Computed values

- orthorhombic Al$_3$Zn$_{13}$ (Amm2): r2SCAN Re ε$_r$ at 633 nm wavelength -47, imaginary relative permittivity (2nk) at 633 nm 39